[r2SCAN meta-GGA] Cu2Pd5Ti (space group I4/mmm), (1 0 0)-oriented surface, 7.9 Å thick: mean nearest-neighbour (NN) spacing = 2.569 Å, slab thickness between the outermost nuclei = 5.977 Å, shortest nearest-neighbor distance = 2.527 Å
[r2SCAN meta-GGA] VNb2TaC2 (space group P3m1), (11-20)-oriented surface, 7.7 Å thick: mean nearest-neighbour (NN) spacing = 2.069 Å, slab thickness between the outermost nuclei = 6.096 Å, shortest nearest-neighbor distance = 1.956 Å
[r2SCAN meta-GGA] Cu7Pd3 (space group C2/m), (1 0 0)-oriented surface, 6.4 Å thick: mean nearest-neighbour (NN) spacing = 2.518 Å, slab thickness between the outermost nuclei = 5.031 Å, shortest nearest-neighbor distance = 2.472 Å
[HSE06 hybrid DFT] InCuSrSe3 (space group P21/m), (0 1 0)-oriented surface, 8.1 Å thick: mean nearest-neighbour (NN) spacing = 2.566 Å, slab thickness between the outermost nuclei = 8.312 Å, shortest nearest-neighbor distance = 2.356 Å
[r2SCAN meta-GGA] half-Heusler SnPtSc, (1 1 0)-oriented surface, 6.7 Å thick: mean nearest-neighbour (NN) spacing = 2.669 Å, slab thickness between the outermost nuclei = 4.703 Å, shortest nearest-neighbor distance = 2.602 Å
[DFT (PBEsol)] Zn3FeSc4 (space group P4/mmm), (1 1 0)-oriented surface, 11.3 Å thick: mean nearest-neighbour (NN) spacing = 2.724 Å, slab thickness between the outermost nuclei = 9.275 Å, shortest nearest-neighbor distance = 2.515 Å
[DFT (PBEsol)] NiK2O2, (110)-cut slab, ~11 Å thick, outermost Ni replaced by Co: mean nearest-neighbour (NN) spacing = 2.080 Å, vertical distance between the top and bottom atoms = 8.514 Å, shortest interatomic distance between a substituted site and the remainder of the film = 1.706 Å
[DFT (PBEsol)] Ni4S, (001)-cut slab, ~10 Å thick, outermost Ni replaced by Cu: mean nearest-neighbour (NN) spacing = 2.176 Å, vertical distance between the top and bottom atoms = 8.823 Å, shortest interatomic distance between a substituted site and the remainder of the film = 2.202 Å
[HSE06 hybrid DFT] Ga2SeTe2 (space group Cc), (0 1 0)-oriented surface, 14.0 Å thick: mean nearest-neighbour (NN) spacing = 2.470 Å, slab thickness between the outermost nuclei = 12.55 Å, shortest nearest-neighbor distance = 2.227 Å
[r2SCAN meta-GGA] AgAu2RhMg4 (space group R-3m), (11-20)-oriented surface, 4.5 Å thick: mean nearest-neighbour (NN) spacing = 2.705 Å, slab thickness between the outermost nuclei = 2.802 Å, shortest nearest-neighbor distance = 2.588 Å
[r2SCAN meta-GGA] Ti3MoC3 (space group Cmcm), (001) surface, 8.6 Å film: mean nearest-neighbour (NN) spacing = 2.090 Å, slab thickness between the outermost nuclei = 6.719 Å, shortest nearest-neighbor distance = 2.058 Å
[r2SCAN meta-GGA] VYGe (space group P4/nmm), (1 0 0)-oriented surface, 3.9 Å thick: mean nearest-neighbour (NN) spacing = 2.633 Å, slab thickness between the outermost nuclei = 2.084 Å, shortest nearest-neighbor distance = 2.514 Å